Computed values

compound  symmetry  case  method  remark  result
trigonal GeSSe  P3m1, no. 156  P_S center (site 1 of 2), doped with 5.56% phosphorus  vdW-DF-C09  -  D(E) averaged from about 0.4 eV below to about 0.4 eV above EF 0.246 states/eV per atom
trigonal ordered NbSe₁.₅Te₀.₅  P3m1, no. 156  (0001) biaxial strain, ε∥ = +1%  optB88-vdW  doubtful  D(E) averaged from about 0.4 eV below to about 0.4 eV above EF 0.741 states/eV per atom
cubic Zn₃V  Pm3̄m, no. 221  -  WC  -  D(E) averaged from about 0.4 eV below to about 0.4 eV above EF 0.499 states/eV per atom
cubic sodium (Na)  Im3̄m, no. 229  -  rSCAN  doubtful  D(E) averaged from about 0.4 eV below to about 0.4 eV above EF 0.491 states/eV per atom
Co2PtPdSi4  Pm  -  r2SCAN  -  D(E) averaged from about 0.4 eV below to about 0.4 eV above EF 0.233 states/eV per atom
orthorhombic MoWTaP₃  Amm2, no. 38  V_P⁰ center (next to 2 Mo and 4 Ta), 30 atoms/cell  PBEsol  -  D(E) averaged from about 0.4 eV below to about 0.4 eV above EF 0.453 states/eV per atom
orthorhombic Ga₂Ta₆ZnBe  Amm2, no. 38  -  PBEsol  -  D(E) averaged from about 0.4 eV below to about 0.4 eV above EF 0.515 states/eV per atom; enthalpy of mixing ΔH_mix from the C2/m end members BeTa₃Ga and ZnTa₃Ga -0.397 meV atom⁻¹
hexagonal GaAuO₂  P6₃/mmc, no. 194  Zn_Ga center, doped with 25% zinc  PW91  -  D(E) averaged from about 0.4 eV below to about 0.4 eV above EF 0.255 states/eV per atom
hexagonal Co₆ZrYB₄  P6/mmm, no. 191  -  LAK  -  D(E) averaged from about 0.4 eV below to about 0.4 eV above EF 0.442 states/eV per atom
Ba3N  P63/mcm  Y substituting for Ba, 1 in 18  PBEsol  -  D(E) averaged from about 0.4 eV below to about 0.4 eV above EF 0.930 states/eV per atom
cubic cobalt aluminide (CoAl)  P2₁3, no. 198  Co_Al⁰ center, 32 atoms/cell  r2SCAN  doubtful: the average over energy may be far from the value at the Fermi level itself, and can even change the other way  D(E) averaged from about 0.4 eV below to about 0.4 eV above EF 0.686 states/eV per atom
monoclinic Sn₂Si₄C₅Ge  Pm, no. 6  -  AM05  -  D(E) averaged from about 0.4 eV below to about 0.4 eV above EF 0.087 states/eV per atom